HSEsol gives V$_2$FePd$_5$ (#139) (with the lattice vectors of Co$_2$FePd$_5$) (remark: doubtful: the run may have ended in a false, metastable or unconverged electronic or spin state) a density of states N(E) averaged over approximately E$_F$ ± 0.2 eV of 0.534 states/eV per atom and an electron spin polarization in an energy window around E$_F$ of -16.60 %.
r2SCAN+SOC predicts that Hf2CrN (P63/mmc) (remark: not the ground state) has a density of states N(E) averaged over approximately E$_F$ ± 0.2 eV of 0.595 states/eV per atom, a maximum spin magnetic moment on a single atom of 3.058 μB and a max. abs. orbital moment on a single atom of 0.041 μB.
HSE06 predicts that FeRuSi$_8$ (#65) has a density of states N(E) averaged over approximately E$_F$ ± 0.2 eV of 0.266 states/eV per atom.
PBEsol predicts that MgTiRuIr (#216) ((111)-plane biaxial strain: -2%) has a density of states N(E) averaged over approximately E$_F$ ± 0.2 eV of 0.688 states/eV per atom, a mean Fermi speed of 4.449 10⁵ m/s, a strain energy of 12.29 meV per atom and an avg. in-plane stress (+ = tension) of -7.107 GPa.
SOGGA gives ordered Mo$_{0.25}$W$_{0.75}$ (#123) a density of states N(E) averaged over approximately E$_F$ ± 0.2 eV of 0.481 states/eV per atom and a mean Fermi speed of 5.712 10⁵ m/s.
HSE06 predicts that vanadium aluminium carbide MAX phase (#194) (+3% [1$\bar{1}$00] uniaxial strain) has a density of states N(E) averaged over approximately E$_F$ ± 0.2 eV of 0.442 states/eV per atom, a strain energy of 9.552 meV per atom and a uniaxial stress (+ tensile, − compressive) of 8.498 GPa.
HSE06 predicts that Ti$_2$Au$_2$CuZnAl$_2$ (#115) has a density of states N(E) averaged over approximately E$_F$ ± 0.2 eV of 0.378 states/eV per atom.
PBEsol predicts that Ti$_3$PtZn$_2$ (#99) has a density of states N(E) averaged over approximately E$_F$ ± 0.2 eV of 0.641 states/eV per atom, a Voigt–Reuss–Hill shear modulus of 59.23 GPa, a Young's modulus (Voigt–Reuss–Hill average) of 156.4 GPa, a second-order elastic constant C$_{11}$ of 178.8 GPa, a second-order elastic constant C$_{12}$ of 142.9 GPa and a second-order elastic constant C$_{13}$ of 119.3 GPa.
HSE03 gives Sc$_4$PSe$_3$ (#221) ((111)-plane biaxial strain: +1%) (remark: doubtful) a density of states N(E) averaged over approximately E$_F$ ± 0.2 eV of 0.497 states/eV per atom.
r2SCAN predicts that Ti$_2$CSb (#194) has a density of states N(E) averaged over approximately E$_F$ ± 0.2 eV of 0.667 states/eV per atom.
OFR2 predicts that chromium gallium carbide (#160) has a density of states N(E) averaged over approximately E$_F$ ± 0.2 eV of 0.685 states/eV per atom and a mean Fermi speed of 2.840 10⁵ m/s.
PBEsol predicts that MgLuCu$_3$Ag (#160) (with the lattice vectors of MgScCu$_3$Ag) has a density of states N(E) averaged over approximately E$_F$ ± 0.2 eV of 0.502 states/eV per atom.
LDA predicts that Ta2NbSi2 (P4/mbm) has a density of states N(E) averaged over approximately E$_F$ ± 0.2 eV of 0.616 states/eV per atom.
SG4 gives α-VIr (Cmmm) (-1.2% uniaxial strain along [010]) a density of states N(E) averaged over approximately E$_F$ ± 0.2 eV of 0.675 states/eV per atom, a mean Fermi speed of 2.803 10⁵ m/s, a strain energy of 1.803 meV per atom and a uniaxial stress (+ tensile, − compressive) of -3.408 GPa.
r2SCAN+SOC predicts that BaRh$_2$GeAs (#107) ((001)-plane biaxial strain: +1.5%) has a density of states N(E) averaged over approximately E$_F$ ± 0.2 eV of 0.481 states/eV per atom, a strain energy of 4.845 meV per atom and an avg. in-plane stress (+ = tension) of 2.164 GPa.
PBEsol+SOC gives ordered Co$_4$Sn$_{0.5}$Ge$_{0.5}$ (#12) a density of states N(E) averaged over approximately E$_F$ ± 0.2 eV of 1.038 states/eV per atom, a maximum spin magnetic moment on a single atom of 1.396 μB and a max. abs. orbital moment on a single atom of 0.070 μB.
HSEsol predicts that CaZnGe (P63/mmc) (on the lattice of CaZnSi) has a density of states N(E) averaged over approximately E$_F$ ± 0.2 eV of 0.156 states/eV per atom.
vdW-DF-cx gives Y$_2$ZnIn (#225) a density of states N(E) averaged over approximately E$_F$ ± 0.2 eV of 0.745 states/eV per atom and a mean Fermi speed of 3.159 10⁵ m/s.
vdW-DF3-opt2 predicts that PbIn$_2$S$_2$Te$_2$ (#160) has a density of states N(E) averaged over approximately E$_F$ ± 0.2 eV of 0.327 states/eV per atom.
HSE12s predicts that Ta6NiPt3 (Amm2) (+1.5% biaxial strain in the (100) plane, other dimensions held) has a density of states N(E) averaged over approximately E$_F$ ± 0.2 eV of 0.655 states/eV per atom, a strain energy of 12.07 meV per atom and an avg. in-plane stress (+ = tension) of 7.497 GPa.
vdW-DF-cx predicts that MoMn$_5$ (#12) has a density of states N(E) averaged over approximately E$_F$ ± 0.2 eV of 1.429 states/eV per atom, an electron spin polarization in an energy window around E$_F$ of 35.40 % and a maximum spin magnetic moment on a single atom of 1.484 μB.
r2SCAN+D3(BJ)-ATM predicts that L21 TiCu$_2$Al ((110)-plane biaxial strain: +1%) has a density of states N(E) averaged over approximately E$_F$ ± 0.2 eV of 0.399 states/eV per atom, a mean Fermi speed of 5.304 10⁵ m/s, a strain energy of 2.472 meV per atom and an avg. in-plane stress (+ = tension) of 2.953 GPa.
r2SCAN gives Sc$_2$SbSe (#123) a density of states N(E) averaged over approximately E$_F$ ± 0.2 eV of 0.464 states/eV per atom, a mean Fermi speed of 5.469 10⁵ m/s, an isotropically averaged Drude plasma energy of 4.155 eV, a bare in-plane plasma frequency ω$_p$,ab of 4.075 eV, a Drude plasma energy ħω_p along the c axis of 4.312 eV and a (ρλ)_avg over directions of 16.96 10⁻¹⁶ Ω m².
HISS gives Zr$_6$GaSi (#200) (with the lattice vectors of Nb$_6$GaSi) a density of states N(E) averaged over approximately E$_F$ ± 0.2 eV of 0.907 states/eV per atom.